Computed values

## tetragonal Fe2AlB2 (space group P4/mbm, No. 127), Pb dopant on an Al site, 1 in 6
mBEEF results
remark: doubtful: it includes the strain energy of another functional's geometry
ΔE_sub: 5.62 eV

## hexagonal Ti3Sn, Al dopant on a Sn site, 1 in 6
PET-MAD-S 1.6 (machine-learned potential) results
ΔE_sub: 0.08 eV

## Mg3Pt12Ge (space group P4/mmm), Cd substituting for Mg (site 1 of 2), 1 in 6
HSE06 results
remark: doubtful: it includes the strain energy of another functional's geometry
ΔE_sub: 1.70 eV

## delafossite YCuO2 (space group R-3m, No. 166), Hf dopant on an Y site, 1 in 7
PET-OMat-S (machine-learned potential) results
ΔE_sub: 0.48 eV

## TaMn5Al4 (space group P4/mmm), Cu substituting for Mn (site 2 of 3), 1 in 20
r2SCAN results
remark: doubtful: the cells may be in different spin or electronic states, so their differences needn't come from the stated change
ΔE_sub: -0.32 eV

## cubic Zr4Co7Ge6 (space group Im-3m, No. 229), Cd dopant on a Zr site, 1 in 8
PET-OMat-S (machine-learned potential) results
ΔE_sub: 2.72 eV

## Ba2IrO4 (space group I4/mmm), Br substituting for O (next to 1 Ir), 1 in 20
GAM results
remark: doubtful: it includes the strain energy of another functional's geometry
ΔE_sub: 1.65 eV

## CaCuIn2 (space group Cmcm), Zr substituting for Ca, 1 in 8
PBEsol results
ΔE_sub: 1.03 eV

## tetragonal VW2 (space group I4/mmm, No. 139), Sn dopant on a vanadium site, 1 in 9
r2SCAN+rVV10 results
ΔE_sub: 2.30 eV

## rhombohedral Ru3Co5Si8 (space group R3, No. 146), Pt dopant on a Co site (next to 7 Si), 1 in 10
PBEsol results
ΔE_sub: 0.30 eV

## orthorhombic HgZn3O4 (space group Pmn21, No. 31), Se dopant on an O site (site 2 of 3), 1 in 16
LDA results
remark: doubtful: it includes the strain energy of another functional's geometry
ΔE_sub: 2.33 eV

## tetragonal AgZn2AlTe4 (space group I-42m, No. 121), In dopant on an Al site, 1 in 4
r2SCAN results
ΔE_sub: 0.34 eV

## PdZn8 (space group I4/mmm), Li substituting for Zn (next to 2 Pd and 10 Zn), 1 in 24
r2SCAN+D3(BJ)-ATM results
ΔE_sub: -0.73 eV

## wolframite-type indium vanadate (space group P2/c, No. 13), Re dopant on an In site, 1 in 4
PBEsol results
ΔE_sub: 1.31 eV

## tetragonal Ca2MgPt4Al3 (space group P-4m2, No. 115), Pb dopant on a Mg site, 1 in 4
vdW-DF2 results
remark: doubtful: it includes the strain energy of another functional's geometry
ΔE_sub: 1.78 eV

## ZrZn3 (space group P63/mmc), Nb substituting for Zr, 1 in 6
PBEsol results
ΔE_sub: 0.94 eV

## K2NaSbCl6 (space group R3), Sr substituting for K (site 2 of 2), 1 in 8
OFR2 results
remark: doubtful: it includes the strain energy of another functional's geometry
ΔE_sub: -0.08 eV

## tetragonal nickel aluminum oxide (space group I41/amd, No. 141), H dopant on an O site, 1 in 16
PBEsol results
ΔE_sub: 3.89 eV

## LaAl3Ge2 (space group P63/mmc), Zn substituting for Al (7-fold site), 1 in 18
HSE06 results
ΔE_sub: 0.00 eV

## BaZrAs2O8 (space group C2/m), Y substituting for Ba, 1 in 4
r2SCAN+D3(BJ)-ATM results
remark: doubtful: it includes the strain energy of another functional's geometry
ΔE_sub: 1.75 eV

## triclinic PbSnSe2 (space group P-1, No. 2), As dopant on a Se site (next to 2 Pb and 4 Sn), 1 in 12
PBEsol results
ΔE_sub: 1.04 eV

## thortveitite-type Sc2Ge2O7 (space group C2/m), Sn substituting for Ge, 1 in 6
PBEsol results
ΔE_sub: 1.02 eV

## orthorhombic La2Pd4GeAs3 (space group C222, No. 21), P dopant on an As site (5-fold site), 1 in 9
r2SCAN+SOC results
remark: doubtful: it includes the strain energy of another functional's geometry
ΔE_sub: -0.18 eV

## monoclinic LaYSiO5 (space group Pc, No. 7), In dopant on a Si site (site 1 of 2), 1 in 4
r2SCAN+rVV10 results
ΔE_sub: 7.50 eV

## tetragonal YMnPt6 (space group P4/mmm, No. 123), Ag dopant on a Pt site (next to 4 Mn and 8 Pt), 1 in 24
HSE06 results
ΔE_sub: 0.77 eV

## sillimanite (Al2SiO5) (space group Pnma), Mn substituting for Al (6-fold site), 1 in 8
r2SCAN+rVV10 results
ΔE_sub: 3.40 eV

## Ga2Te5 (space group I4/m), Pt substituting for Te (4-fold site), 1 in 20
MACE-MPA-0 (machine-learned potential) results
ΔE_sub: -0.28 eV

## La3Pt4Ga4 (space group C2/m), Ni substituting for Pt (6-fold site), 1 in 12
PET-OMat-S (machine-learned potential) results
ΔE_sub: 1.19 eV

## orthorhombic Sr2Pd4CuGe3 (space group C222, No. 21), Ag dopant on a Pd site (site 2 of 3), 1 in 12
PBEsol results
ΔE_sub: 1.04 eV

## monoclinic La2Pt2Ge3 (space group P21/m, No. 11), As dopant on a Ge site (3-fold site), 1 in 12
PBEsol results
ΔE_sub: -0.29 eV

## TiGeO4 (space group Pmc21), N substituting for O (next to 2 Ge and 1 Ti), 1 in 16
SevenNet-l3i5 (machine-learned potential) results
ΔE_sub: 4.29 eV

## tetragonal TiPt8 (space group I4/mmm, No. 139), Lu dopant on a Pt site (next to 10 Pt and 2 Ti), 1 in 24
r2SCAN results
remark: doubtful
ΔE_sub: -2.76 eV